| formula | system | method | remark | result |
|---|---|---|---|---|
| amorphous hydrogenated silicon-rich nitride (SiN:H) with 13 atomic percent hydrogen (simulation cell Si52N56H16) | reaction Si-Si + HCl → Si-Cl + H-Si of one molecule with one Si-Si bond, at one 2.43 Å bond picked for a low transition state, with the attacked Si bonded to 3 N and 1 Si, and the leaving Si to 1 H, 2 N and 1 Si at angles of 106°, 110° and 117° to the bond, in the product | r2SCAN+rVV10 | the glass is a bond-switching model; other bonds change too; the attacked bond doesn't fully break | Si–Si distance between the attacked center and the leaving atom 2.88 Å; separation between the Si under attack and the incoming molecule's Cl 2.19 Å; distance between the Cl of the molecule and the transferred H 2.46 Å; r(leaving Si···transferred H) 1.50 Å |
| a-Si:H supercell of composition H12Si108 (hydrogen atomic fraction 10%) | reaction Si-Si + H2S → Si-SH + H-Si of one molecule with one Si-Si bond, at one 2.45 Å bond picked for a low product, with the attacked Si bonded to 1 H and 3 Si, and the leaving Si to 4 Si at angles of 109°, 119° and 122° to the bond, in the product | r2SCAN+rVV10 | a learned potential made the glass | Si–Si distance between the attacked center and the leaving atom 3.95 Å; separation between the Si under attack and the incoming molecule's S 2.17 Å; distance between the S of the molecule and the transferred H 4.72 Å; r(leaving Si···transferred H) 1.49 Å |